Computed values

When the (10-10) surface of RhCo2NiAl4 (R-3m) (4.7 Å film) is calculated with HSE06 (remark: doubtful), the WF is 4.42 eV.